Computed values

At the LAK level, a sulfur dopant on a chlorine site in Mg$_{2}$AsCl (#156) (under -1.2% of biaxial strain in the (0001) plane (on the ordered crystal's own axes), 1 in 9) shows a theoretical widest gap in the density of states around E$_{F}$ of 1.974 eV and a theoretical gap between the highest occupied and lowest unoccupied levels of 0.000 eV.

When undoped CsCl (Pm-3m) is measured, the band gap is 8.3 eV. According to DFT-HSE06, a sulfur dopant on a chlorine site in rock salt CsCl (#225) (1 in 16) has a theoretical widest gap in the density of states around E$_{F}$ of 2.786 eV, a theoretical gap between the highest occupied and lowest unoccupied levels of 1.915 eV, a total spin magnetic moment of the cell of 1 μB and a maximum local spin moment of 0.508 μB.

At the PBE+D3(BJ) level, a neutral Ga vacancy (site 2 of 3) in InGa3Te2S2 (P3m1) (32-atom cell) (remark: doubtful: the moment doesn't fit the electron count, so bands are partly filled on this k-mesh) shows a theoretical widest gap in the density of states around E$_{F}$ of 0.372 eV and a theoretical gap between the highest occupied and lowest unoccupied levels of 0.000 eV.

According to DFT-PBEsol, Mg$_{2}$Hg$_{2}$ZnTe$_{5}$ (#8) has a theoretical widest gap in the density of states around E$_{F}$ of 0.672 eV and a theoretical gap between the highest occupied and lowest unoccupied levels of 0.672 eV.